Simulation summary

* Ga₄In₂TeS₃Se₂ (Cm): r²SCAN+rVV10+SOC volume per atom 26.4 Å³ per atom
* SrCr2F6 (P-31m): DFT-PBEsol net magnetic moment μ 0.89 μ_B/atom
* Ca₃SrS₄ (P4/mmm), ε_[110] = -0.75%, uniaxial: vdW-DF2 ΔE vs. the undeformed cell 0.481 meV atom⁻¹, axial stress under uniaxial loading (tensile positive) -0.799 GPa
* BiInTe₂ (R3m): DFT-PBEsol formation energy from the elements -0.19 eV atom⁻¹
* Ta₂YLaO₈ (C2): PBE0-1/3 computed minimum direct band gap 7.456 eV, isotropic shear modulus μ (Hill approximation) 72.86 GPa, E_Hill 189.1 GPa, Hill-averaged Poisson ratio 0.298, isotropic aggregate VP 5.731 km/s, isotropic aggregate VS 3.075 km/s
* Al₂CuAgSe₄ (I4̄2m): PET-MAD-S 1.6+D3(BJ) (machine-learned potential) bulk modulus B 66 GPa
* Sn₂Co₂LaB (P4/mmm): hybrid DFT (HSE06) volume per atom 17.8 Å³ per atom
* Sc4AsSbPBi (P2/m): SCAN+rVV10 formation energy from the elements -1.17 eV atom⁻¹
* ZnMgLa₂N (P4/mmm), at a pressure of 3 GPa: hybrid DFT (HSE06) volume per atom 21.8 Å³ per atom
* Si₂C₃ (C2/m): DFT-PBEsol computed energy band gap 0.65 eV
* ZnHg₂Cd₂Te₅ (R3m): PET-OMat-S (machine-learned potential) formation energy from the elements -0.33 eV atom⁻¹
* Mo₂TiHf (Fm3̄m): DFT-PBEsol min. optical phonon freq. at Γ (imag. as negative) 144.1 cm-1, electron-phonon coupling strength λ 1.418, electron mean free path (EMFP) at 300 K 2.049 nm
* Mg₅S₂Te₃ (I4̄m2): DFT (r2SCAN) ε(0) 7.3
* AlNaRbCsH₆ (F4̄3m), under biaxial strain of +1% in the (001) plane, other dimensions fixed: DFT (r2SCAN) ε(0) 8.7
* LiTlZrF6 (P312), on the lattice of LiTlTiF6: PET-OMat-S (machine-learned potential) min. optical phonon freq. at Γ (imag. as negative) 54.20 cm-1
* germanium carbide (GeC) (P4₂/mnm), same cell size and shape as SiC: MS-PBEl computed energy band gap 2.31 eV